Simulation summary

Q: What does r2SCAN give for interstitial Rh diffusion in cubic tungsten mononitride (Pm-3m, cubic)?
A: The QTAIM (Bader) net atomic charge of Rh at the saddle point is -0.26 e, the μ(Rh) at the transition state is 0 Bohr magnetons, the defect relaxation volume in the saddle-point configuration is 18.5 Å3, the closest Rh-N contact in the saddle-point configuration is 2.07 angstrom and the closest Rh-W contact in the saddle-point configuration is 2.40 angstrom.

Q: What does r2SCAN give for interstitial Rh in amorphous HfAl2O5 (for q = +3, averaged over cells with only the lowest-energy site of each counted) (remark: a learned potential made the glass)?
A: The Rh Bader charge is 1.23 e and the net magnetic moment (spin) is 0.0 Bohr magnetons.